DFT results

Task: estimate the HSE result for Fe on Hf's site in monoclinic HfO2 (P21/c) (charge -2, spin 2, about C1 symmetry, nucleus: Hf with 7 O at 1.96 to 2.29 Å, 3.85 Å from the atom with the most spin) (remark: hardly checked against measurements for such a metal; the isotropic part lacks core polarization).
Answer: ¹⁷⁷Hf isotropic hyperfine parameter a_iso 2.64 MHz and axial part (A∥ − A_iso)/2 of the ¹⁷⁷Hf hyperfine tensor 0.14 MHz